DFT results

Ni2SnAs (space group Pmmn) by DFT (r2SCAN) => DOS within ~0.2 eV of E_F 0.519 states/eV per atom
intermetallic Ni2CuAl (space group #139), (100) slab, 5.6 Å film by DFT-LDA => DOS within ~0.2 eV of E_F 0.444 states/eV per atom
NOSc2 (space group #15), (110) slab, 9.5 Å film by DFT (r2SCAN) => DOS within ~0.2 eV of E_F 0.314 states/eV per atom
rhenium iron phosphide ReFeP, slab model of the (010) surface, about 8 Å thick, with Cr for the outermost Fe by DFT (r2SCAN) => DOS within ~0.2 eV of E_F 0.644 states/eV per atom, spin polarization near the Fermi level 10.80 %, largest single-site spin moment (m_max) 3.213 μB
calcium ruthenium cobalt silicide CaRuCoSi2 (space group #119), (100) slab, 8.0 Å film by WC => DOS within ~0.2 eV of E_F 0.677 states/eV per atom
intermetallic TaRh, slab model of the (001) surface, about 11 Å thick ({0001} on the underlying hexagonal axes), with Ir for the outermost Rh by LDA (VWN) (remark: doubtful: the cells may differ in a second way, such as a distortion that only some of them made, so their differences needn't come from the stated change) => DOS within ~0.2 eV of E_F 0.687 states/eV per atom
intermetallic TaWMo2 (space group #44), (010) slab, 4.5 Å film by r²SCAN+SOC => DOS within ~0.2 eV of E_F 1.223 states/eV per atom
intermetallic NiAgZn4, slab model of the (100) surface, about 13 Å thick ({001} on the underlying tetragonal axes), with Cu for the outermost Zn by DFT (PBEsol) => DOS within ~0.2 eV of E_F 0.373 states/eV per atom
intermetallic Ni3Al (space group #59), (001) slab, 12.8 Å film by DFT (r2SCAN) => DOS within ~0.2 eV of E_F 1.172 states/eV per atom
intermetallic Au3Al2 (space group #62), (100) slab, 17.9 Å film by DFT-LDA => DOS within ~0.2 eV of E_F 0.325 states/eV per atom
calcium yttrium oxide CaYO4 (space group #8), (010) slab, 3.7 Å film by SOGGA => DOS within ~0.2 eV of E_F 1.160 states/eV per atom
AlB2-type B2Ti, (10-11) slab, 10.1 Å film by hybrid DFT (HSE06) => DOS within ~0.2 eV of E_F 0.222 states/eV per atom